Calculated properties

At the PET-MAD-S 1.6 (machine-learned potential) level, Ra2LaBiO6 in R-3 (remark: doubtful: the cell is unstable against strain in DFT) shows an elastic constant C44 of 57.58 GPa, a Poisson's ratio (Hill average) of 0.293, a longitudinal speed of sound in a polycrystal of 4.667 km/s, a transverse speed of sound in a polycrystal of 2.523 km/s and an elastic Debye temperature of 321.9 K.

At the HSE06 hybrid DFT level, Pd8Te in I4/mmm (+1% uniaxial strain along [001]) shows a density of states within about 0.2 eV of the Fermi level of 0.573 states/eV per atom, an energy relative to the unstrained cell of 0.393 meV/atom and a uniaxial stress, positive in tension of 0.867 GPa.